Simulation summary

Q: What does ωB97M-V//ωB97X-D3(BJ) give for gaseous SnEt2Cl (name: chlorodiethyltin)?
A: The Sn 5p character of the vertically ionized orbital is 50 %, the C 2p character of the vertically ionized orbital is 18 %, the Sn 5s character of the vertically ionized orbital is 15 %, the Cl 3p character of the vertically ionized orbital is 8 %, the H 1s character of the vertically ionized orbital is 4 % and the root-mean-square orbital radius r_rms of the electron removed by vertical ionization is 2.0 Å.

Q: What does ωB97M-V//ωB97X-D3(BJ) give for gaseous SnH2(NH3) (name: amminedihydridotin)?
A: The Sn 5p character of the vertically ionized orbital is 56 %, the Sn 5s character of the vertically ionized orbital is 23 %, the H 1s character of the vertically ionized orbital is 18 % and the root-mean-square orbital radius r_rms of the electron removed by vertical ionization is 1.8 Å.